amorphous SiO2 surface bearing 4.1 OH groups per nm², reaction C2F3O2* + H2O → CF3COOH + OH* at a full inhibitor layer of CF3COOH (bound by CF3COOH + OH* → C2O2F3* + H2O; 3.4 per nm²), 1.45 nm² supercell, gas pressure 10 Pa by transition-state theory on HSE06-D3(BJ)//r²SCAN+rVV10 (remark: r2SCAN+rVV10 missed its lab check on layers' densities and losses; one patch of a glass that a learned potential made; the slab has a lower form; with estimated vibrations) → Arrhenius activation energy for desorption of the gaseous product at 250 °C 0.59 eV, base-10 logarithm of the product desorption rate constant in s⁻¹ at 250 °C 11.5
amorphous HfO2 surface bearing 6.7 OH groups per nm², reaction O-H* + Hf(OiPr)4 → O-Hf(OiPr)3* + iPrOH (Hf(OiPr)4 = tetraisopropoxohafnium) at a full inhibitor layer of bis(dimethylamino)dimethylsilane (bound by SiMe2(NMe2)2 + H* → SiC4H12N* + C2H7N; 1.7 per nm²), 1.19 nm² supercell, gas pressure 10 Pa by transition-state theory on ωB97M-V//r²SCAN+rVV10 (remark: not checked against measurements; a surface atom is drawn up, over an unknown barrier; one patch of a glass that a learned potential made; with estimated vibrations) → Arrhenius activation energy for desorption of the gaseous product at 250 °C 0.79 eV, base-10 logarithm of the product desorption rate constant in s⁻¹ at 250 °C 9.7
Si(100)-(2×1), with one H on each dimer atom, carrying the product of Si-H* + Ru(EtCp)(dmpd) → Si-Ru(EtCp)* + Hdmpd, reaction Ru(EtCp)* + H2 → RuH* + EtCpH, 1.18 nm² supercell, gas pressure 10 Pa by transition-state theory on r²SCAN+rVV10 (remark: not checked against measurements; other bonds change too; the reference surface relaxed to a lower form) → Arrhenius activation energy for desorption of the gaseous product at 250 °C 2.31 eV, base-10 logarithm of the Arrhenius A factor for release of the gaseous product from the surface, in s⁻¹, at 250 °C 18.9, base-10 logarithm of the product desorption rate constant in s⁻¹ at 250 °C -3.3
amorphous Si3N4 surface with 4.3 NH2 nm⁻² and 4.3 NH nm⁻², reaction N-H* + Cu(hfac)2 → N-Cu(hfac)* + Hhfac (Cu(hfac)2 = bis(hexafluoroacetylacetonato)copper), 2.33 nm² supercell, gas pressure 10 Pa by transition-state theory on optB88-vdW//r²SCAN+rVV10 (remark: not checked against measurements; a lower, reacted state exists; its edge-sharing tetrahedra may be unusually reactive; one patch of a glass that a learned potential made; the slab has a lower form; with estimated vibrations) → Arrhenius activation energy for desorption of the gaseous product at 250 °C 0.90 eV, base-10 logarithm of the product desorption rate constant in s⁻¹ at 250 °C 9.3
wurtzite CoO(0001) with 5.7 bridging OH per nm² (a model of cobalt's native oxide), carrying the product of Ru(tmm)(CO)3 → C7H5O3Ru* + H* (by C-H scission, and then H2O leaves to the gas, taking the surface's OH with it), reaction Ru(CO)3(C4H5)* + H2 → Ru(CO)2(C4H5)(H2)* + CO, 1.40 nm² supercell, gas pressure 10 Pa by transition-state theory on optB88-vdW//r²SCAN+rVV10 (remark: not checked against measurements; the precursor's own reaction is doubtful; this method nearly closes the oxide's gap) → Arrhenius activation energy for desorption of the gaseous product at 250 °C 0.54 eV, base-10 logarithm of the product desorption rate constant in s⁻¹ at 250 °C 10.7
hydroxylated rutile SnO2(110) with terminal and bridging OH at 4.7 and 4.7 per nm² respectively, reaction C3H9OSi* + H* → C3H10OSi at a full inhibitor layer of (dimethylamino)trimethylsilane (bound by SiMe3(NMe2) + H* → SiC3H9* + C2H7N; 2.3 per nm²), simulation cell cross-section 1.29 nm² by transition-state theory on HSE06-D3(BJ)//r²SCAN+rVV10 (remark: r2SCAN+rVV10 missed its lab check on layers' densities and losses; sensitive to the slab's thickness) → Arrhenius activation energy for desorption of the gaseous product at 250 °C 2.14 eV, base-10 logarithm of the product desorption rate constant in s⁻¹ at 250 °C -1.8
pristine TiN(100), reaction C6H5S* + H2 → PhSH + H* at a full inhibitor layer of benzenethiol (bound by PhSH → C6H5S* + ½ H2; 2.8 per nm²), 1.78 nm² supercell, gas pressure 10 Pa by transition-state theory on optB88-vdW//r²SCAN+rVV10 (remark: r2SCAN+rVV10 missed its lab check on layers' densities and losses; other bonds change too) → Arrhenius activation energy for desorption of the gaseous product at 250 °C 1.50 eV, base-10 logarithm of the product desorption rate constant in s⁻¹ at 250 °C 3.6
amorphous Al2O3 with 7.2 F per nm², reaction [C6H6N]H* + Ru(EtCp)2 → [C6H6N]Ru(EtCp)* + EtCpH (Ru(EtCp)2 = bis(ethylcyclopentadienyl)ruthenium) at a full inhibitor layer of aniline (bound by aniline → aniline*; 0.9 per nm²), 1.11 nm² cell, gas at 10 Pa by transition-state theory on rev-vdW-DF2//r²SCAN+rVV10 (remark: not checked against measurements; one patch of a glass that a learned potential made; the separated products may be too high; the slab has a lower form; with estimated vibrations) → Arrhenius activation energy for desorption of the gaseous product at 250 °C 0.99 eV, base-10 logarithm of the product desorption rate constant in s⁻¹ at 250 °C 8.6